Computed values

A substitutional bromine dopant in Si (charge +2, 1 unpaired electron) was studied in PBEsol (remark: from a small supercell, whose images affect the defect strongly), where its Br–Si interatomic distance (3 closest Si neighbours) equals 2.69 Å, its force constant k of the Br–Si stretch (3 nearest Si atoms) equals 0.0 eV/Å², its d(Br–Si) for the 4th nearest Si atom equals 2.73 Å and its k_stretch(Br–Si) for the 4th nearest Si equals 0.2 eV/Å².